Compound & Space group & Method & K0 [GPa] \\
\hline
Ca3N2 & P-3m1 & r2SCAN meta-GGA & 69 \\
rhombohedral Ni2InSbO6 & R3 & r²SCAN+rVV10 & 192 \\